| formula | system | functional | remark | result |
|---|---|---|---|---|
| 4H-SiC | (O_C + V_C) complex, 4H polytype, charge +1, spin 1/2, on the hexagonal site of C and the quasi-cubic site of C, about Cs symmetry, nucleus: Si with 4 C at 1.88 to 1.93 Å, 3.12 Å from the atom with the most spin, mean of 2 alike | PBEsol on HSE06 geometries | - | net spin within the atom's Voronoi cell 0.006 electrons |
| Ti-substituted Hf₀.₅Zr₀.₅O₂ with the tetragonal P42/nmc structure and an Ti cation fraction of 6.25% | in-plane lattice fixed to the polar phase's (001) plane at 0% biaxial strain, most stable orientation of this phase, one Hf₁₅Zr₁₅Ti₂O₆₄ special quasirandom structure | GGA-PBEsol | not checked against measurements; the tetragonal cell is distorted, and is tetragonal only on average | ε_∞ (mean) 5.42 |
| bond scission in CH₂NC* to give CH₂* and CN* on NiSi(010) with a mixed Ni–Si termination (axis convention b < a < c) | - | RPBE//rev-vdW-DF2 | not checked against measurements | ΔE_rxn (species adsorbed separately) -0.47 eV |
| Σ19 (331)[11̄0] symmetric tilt grain boundary in CsCl-type IrAl | - | GGA-PBEsol | not checked against measurements | σ_GB (grain boundary energy) 1.626 J/m^2 |
| bare Co(0001) | band of the rock of CH2 bonded to C and S (mixed with the rock of CH3 bonded to C; one mode per cell) at the reacting site after the step EtSH → SEt* + H* (EtSH dissociates at a bond to H), 0.8 nm² cell | r2SCAN+rVV10 | such values missed their lab check in r2SCAN+rVV10; the product may have lower forms | vibrational frequency in the harmonic approximation 760 cm^-1; harmonic frequency ω of the deuterated analog (D for H) 561 cm^-1 |
| adsorbate-free Mo(110) | C atom (bonded to 3 H and Si; one of 3 alike) of intact adsorbed SiMe3(NEt2), θ = 0.89 nm⁻² | PBEsol ΔSCF on r2SCAN+rVV10 geometries | not checked against measurements | core-level C 1s binding-energy shift (relative to C bonded to 3 H and Si in gaseous SiMe3(NEt2), after adding the adsorbate-free surface's work function) -0.66 eV |
| Ru(C₂H₄)⁻ formation through loss of neutral CO in DEA to gaseous Ru(C₂H₄)(CO) | - | CCSD(T)//ωB97X-D3(BJ) | not checked against measurements; some of this molecule's thresholds have a large triples correction; a ground state's spin is unsure | 0 K thermochemical limit for the reaction 1.54 eV |
| amorphous Al2O3 with 7.2 OH per nm² | reaction Hthd → thd* + H* (by O-H scission; Hthd = 2,2,6,6-tetramethyl-3,5-heptanedione (enol)), 2.22 nm² cell, gas at 10 Pa | transition-state theory on ωB97M-V//r2SCAN+rVV10 | r2SCAN+rVV10 missed its lab check on sticking probabilities; one patch of a glass that a learned potential made; the slab has a lower form; with estimated vibrations | base-10 logarithm of the unimolecular rate constant from the adsorbed state in s⁻¹ at 250 °C 2.9 |